First-principles data

* BeCd2Zn5S8 (R3m): DFT (PBEsol) lowest optical phonon at the zone centre (negative if imaginary) 27.38 cm⁻¹, mean electronic relative permittivity 6.119, mean lattice thermal conductivity at 300 K 7.941 W/(m K), lattice thermal conductivity across the c axis at 300 K 8.978 W/(m K), lattice thermal conductivity along the c axis at 300 K 5.868 W/(m K), mean lattice thermal conductivity at 300 K with a single isotope of each element 8.368 W/(m K)
* CdCN2 (I-42d), +0.75% biaxial strain in the (100) plane: DFT (r2SCAN) lowest optical phonon at the zone centre (negative if imaginary) 25.76 cm⁻¹
* Li3Lu2ScPt3Sn3 (Imm2): DFT (r2SCAN) lowest optical phonon at the zone centre (negative if imaginary) 64.49 cm⁻¹
* MoCuNi2 (I-4m2): hybrid DFT (HSE06) lowest optical phonon at the zone centre (negative if imaginary) 182.6 cm⁻¹